Computed values

formula  space group  system  method  result
BeCdSe2  Pmc21  -  DFT (PBEsol)  formation energy -0.64 eV/atom
K3LiO2  Ibam  -  r2SCAN+D3(BJ)  electron effective mass 0.44 m_e
Cs₂TeBr₃Cl₃  Cm, No. 8  -  DFT (r2SCAN)  lowest optical phonon at the zone centre (negative if imaginary) 28.17 cm⁻¹; mean electronic relative permittivity 3.405; long-wavelength refractive index (mean over directions) 1.845
tetragonal scheelite BiVO₄  I4₁/a, No. 88  -1% biaxial strain in the (001) plane  GW (G₀W₀@PBEsol)  calculated band gap 3.57 eV